* orthorhombic PtCo4Ni3 (space group Pmm2, no. 25), biaxial ε∥ = -2%, (010) plane: r²SCAN electronic DOS in a window of about ±0.2 eV centered on the Fermi energy 0.854 states/eV per atom, spin polarisation near the Fermi level -67.83 %, largest atomic spin magnetic moment 1.955 Bohr magnetons
* orthorhombic Ti2OF5 (space group Imm2, no. 44): LAK electronic DOS in a window of about ±0.2 eV centered on the Fermi energy 0.369 states/eV per atom, spin polarisation near the Fermi level 99.60 %, largest atomic spin magnetic moment 0.491 Bohr magnetons
* hexagonal Fe5Si (space group P-62m, no. 189), at the lattice parameters of Ni5Si: vdW-DF-C09 electronic DOS in a window of about ±0.2 eV centered on the Fermi energy 1.137 states/eV per atom, spin polarisation near the Fermi level 18.42 %, largest atomic spin magnetic moment 0.951 Bohr magnetons
* monoclinic SrCaIrGaO6 (space group Cm, no. 8), +2% strain along the [001] axis, no transverse cell relaxation: r²SCAN (remark: doubtful: two programs disagree under PBEsol) electronic DOS in a window of about ±0.2 eV centered on the Fermi energy 0.355 states/eV per atom, spin polarisation near the Fermi level -97.82 %
* PuCo2 (space group Fd-3m): LDA (remark: doubtful) electronic DOS in a window of about ±0.2 eV centered on the Fermi energy 2.312 states/eV per atom, spin polarisation near the Fermi level 68.94 %, largest atomic spin magnetic moment 4.099 Bohr magnetons
* trigonal PtCu5Al4 (space group P3m1, no. 156): HSE06 (remark: doubtful) electronic DOS in a window of about ±0.2 eV centered on the Fermi energy 0.342 states/eV per atom
* tetragonal TiW2CrN2 (space group P4mm, no. 99): r²SCAN electronic DOS in a window of about ±0.2 eV centered on the Fermi energy 0.329 states/eV per atom
* TaPd (space group P4/nmm), +3% biaxial strain in the (001) plane: MN12-SX electronic DOS in a window of about ±0.2 eV centered on the Fermi energy 0.365 states/eV per atom, average Fermi velocity 6.528 10⁵ m/s
* Ca3MgZn2N2Sb2 (space group Pm), on the lattice of Ca3MgZn2N2As2: PBEsol electronic DOS in a window of about ±0.2 eV centered on the Fermi energy 0.129 states/eV per atom
* HfNi5 (space group Cmmm): r²SCAN electronic DOS in a window of about ±0.2 eV centered on the Fermi energy 1.002 states/eV per atom
* monoclinic TiNb2Si3Ge3 (space group C2, no. 5): HSE06 electronic DOS in a window of about ±0.2 eV centered on the Fermi energy 0.205 states/eV per atom
* Fe8RuNi (space group P3m1): r²SCAN electronic DOS in a window of about ±0.2 eV centered on the Fermi energy 1.144 states/eV per atom, spin polarisation near the Fermi level -64.58 %, largest atomic spin magnetic moment 2.907 Bohr magnetons
* Rh2Al3 (space group Fddd): AM05 electronic DOS in a window of about ±0.2 eV centered on the Fermi energy 0.266 states/eV per atom
* orthorhombic CuPd4In (space group Cmmm, no. 65): r2SCAN+rVV10 electronic DOS in a window of about ±0.2 eV centered on the Fermi energy 0.362 states/eV per atom
* rhombohedral Mo2Cr3Fe (space group R-3m, no. 166), at the lattice parameters of Nb2Cr3Fe: r²SCAN electronic DOS in a window of about ±0.2 eV centered on the Fermi energy 0.979 states/eV per atom, spin polarisation near the Fermi level -33.38 %, largest atomic spin magnetic moment 2.658 Bohr magnetons
* tetragonal Nb7Cu (space group I4/mmm, no. 139): HSE06 electronic DOS in a window of about ±0.2 eV centered on the Fermi energy 0.823 states/eV per atom